Formula & Symmetry & Case & Functional & Result \\
\hline
Ta3V3C & Fd-3m & - & r²SCAN & bulk modulus 229 GPa \\
NdZr$_3$F$_{15}$ & R3m, No. 160 & - & at 0 K, r²SCAN & largest clamped Pockels coefficient r 1.85 pm/V; largest clamped n³r over the permittivity along the field 0.82 pm/V; clamped n³r in the best direction 7.0 pm/V \\
Ag$_2$HgSiTe$_4$ & Pc, No. 7 & temperature: 300 & Boltzmann equation in r²SCAN & mean lattice thermal conductivity at 300 K by the Boltzmann equation in r2SCAN 0.46 W/(m K); lattice thermal conductivity in its worst direction at 300 K by the Boltzmann equation in r2SCAN 0.44 W/(m K); ratio of the best direction's lattice thermal conductivity to the worst's at 300 K by the Boltzmann equation in r2SCAN 1.07; mean width of the phonons, as a share of their frequency, at 300 K by the Boltzmann equation in r2SCAN 7.35 %; share of the lattice thermal conductivity that is tunnelling between modes at 300 K by the Boltzmann equation in r2SCAN 22.01 % \\
Be$_3$HgPo$_4$ & P$\bar{4}$3m, No. 215 & temperature: 300 & Boltzmann equation in PET-MAD, on a structure that the potential relaxed and DFT didn't & share of the lattice thermal conductivity that is tunnelling between modes at 300 K by the Boltzmann equation in a learned potential 2.23 %; share of the heat-carrying phonons' scattering that is by four-phonon collisions at 300 K by the Boltzmann equation in a learned potential 13.9 %; free path beyond which half of the heat is carried at 300 K by the Boltzmann equation in a learned potential 39.8 nm; lattice thermal conductivity along a at 300 K by the Boltzmann equation in a learned potential 4.18 W/(m K); lattice thermal conductivity along b at 300 K by the Boltzmann equation in a learned potential 4.18 W/(m K); lattice thermal conductivity along c at 300 K by the Boltzmann equation in a learned potential 4.18 W/(m K) \\
germanium monoselenide & P6$_3$mc, No. 186 & - & HSEsol & magnetic moment 0.0 μB/atom \\
ZnAl$_2$SnN$_4$ & I$\bar{4}$, No. 82 & - & HSE06 & lattice thermal conductivity in its best direction at 300 K by the Boltzmann equation in HSE06 55.77 W/(m K) \\
YSiBr$_5$ & P2$_1$/m, No. 11 & (0 0 1) facet & r²SCAN & surface energy 0.0 J/m2 \\
RbTlIn$_2$Se$_4$ & I422, No. 97 & - & r²SCAN+rVV10 & shear modulus 17 GPa; Young's modulus 42 GPa \\